{"formula": "CaO16Ta6", "sg": "Pm", "xc": "r²SCAN", "enthalpy of formation [eV per atom]": -3.1}
{"formula": "N2STiZr", "sg": "P6_3mc", "xc": "HSE", "enthalpy of formation [eV per atom]": -1.7}
{"formula": "TlSe-type InS2Tl", "sg": "I4/mcm", "xc": "r2SCAN+rVV10", "enthalpy of formation [eV per atom]": -0.7}
{"formula": "O11Sr3Ti4", "sg": "Cmmm", "xc": "r²SCAN", "enthalpy of formation [eV per atom]": -3.4}
{"formula": "LaAgPd5ThS8", "sg": "Pmmm", "xc": "r²SCAN", "enthalpy of formation [eV per atom]": -1.1}
{"formula": "CuRhSb2Zn2", "sg": "I-42d", "xc": "r2SCAN+rVV10", "enthalpy of formation [eV per atom]": -0.2}
{"formula": "M′-NdO4Ta", "xc": "GGA-PBEsol", "enthalpy of formation [eV per atom]": -3.3}
{"formula": "Nb4O11", "sg": "P1", "xc": "r²SCAN", "enthalpy of formation [eV per atom]": -2.6}